Simulation summary

According to r2SCAN ΔSCF on r2SCAN+rVV10 geometries, a surface Ru atom (bonded to O and 9 Ru, and to N of the adsorbate; 1.1 Å below the adsorbate-free surface's top heavy atom; one of 2 alike) beside the adsorbed product of the step N2H4 → NHNH2* + H* (N2H4 dissociates at a bond to H) on O(2×2)/Ru(0001) surface with hcp-site O at 1/4 ML coverage (adsorption density 0.99 nm⁻²) (remark: the product may have lower forms) has a Ru 3d5/2 core-level binding energy relative to EF (calibrated against one experimental peak) of 280.33 eV, a Ru 3d5/2 binding energy shift relative to the substrate peak of 0.33 eV, an initial-state contribution to the substrate-referenced ruthenium 3d5/2 binding-energy shift of 0.31 eV and a Ru 3d5/2 core-level shift from the substrate line (final-state part only) of 0.02 eV.
According to r2SCAN ΔSCF on r2SCAN+rVV10 geometries, a surface Ru atom (bonded to 6 Al and 4 Ru, and to O of the adsorbate; level with the adsorbate-free surface's top heavy atom) beside intact adsorbed CF3COOH on clean RuAl(110) (adsorption density 1.00 nm⁻²) (remark: its lab check passed, but had no case like this; its calibration, in a metal, may not carry over) has a Ru 3d5/2 core-level binding energy relative to EF (calibrated against one experimental peak) of 278.65 eV.